{"compound": "LaAuSe2 (lanthanum gold selenide)", "space_group": "Pnnm, #58", "method": "HSE06", "calculated band gap [eV]": 2.3}
{"compound": "Cs2PbBr2At2", "space_group": "I4/mmm, #139", "system": "1.5 GPa", "method": "HSE06", "calculated band gap [eV]": 2.5}
{"compound": "Cd4MgS5 (cadmium magnesium sulfide)", "space_group": "I-4m2, #119", "method": "HSE06", "calculated band gap [eV]": 2.5}
{"compound": "Ta2InAl", "space_group": "I-4m2", "method": "HSE06", "calculated band gap [eV]": 0.0}
{"compound": "Na2PbHgCl6 (sodium lead mercury chloride)", "space_group": "R3, #146", "system": "uniaxial strain ∥ [1-100]: -1.5%", "method": "HSE06", "calculated band gap [eV]": 3.3}
{"compound": "Mn8C3N", "space_group": "C2/m, #12", "method": "HSE06", "remark": "doubtful", "calculated band gap [eV]": 0.0}
{"compound": "ZrTiNi2Ge4 (zirconium titanium nickel germanide)", "space_group": "P4mm, #99", "system": "10 GPa", "method": "PBEsol+SOC", "calculated band gap [eV]": 0.0}
{"compound": "Ag2CuTaTe4 (silver copper tantalum telluride)", "space_group": "P-42m, #111", "method": "r2SCANh", "calculated band gap [eV]": 1.9}
{"compound": "Fe2Co3Ge (iron cobalt germanide)", "space_group": "P-3m1, #164", "system": "uniaxial strain ∥ [0001]: -1%", "method": "LDA", "calculated band gap [eV]": 0.0}
{"compound": "SbSeCl", "space_group": "C2/m, #12", "system": "+2% isotropic strain within the (100) plane", "method": "HSE06+D3", "calculated band gap [eV]": 1.5}
{"compound": "NaSc2BiO6", "space_group": "R3", "system": "at 4 GPa", "method": "HSE06", "calculated band gap [eV]": 3.6}
{"compound": "Ti2Pt2NiCuZn2", "space_group": "P-4m2, #115", "method": "HSE06", "calculated band gap [eV]": 0.0}
{"compound": "Hf2SSe2Te", "space_group": "P3m1, #156", "system": "uniaxial strain ∥ [11-20]: +1.5%, transverse dimensions constant", "method": "r2SCAN+rVV10", "calculated band gap [eV]": 0.0}
{"compound": "Pb2C (lead carbide)", "space_group": "I-4m2, #119", "method": "optB86b-vdW", "calculated band gap [eV]": 0.0}
{"compound": "Hf-Zr-Ti-Al compound Hf2ZrTi3Al6", "space_group": "C2/m, #12", "method": "HSE06", "calculated band gap [eV]": 0.0}
{"compound": "V2Ru2CoPt3", "space_group": "Fmmm", "method": "HSE06", "calculated band gap [eV]": 0.0}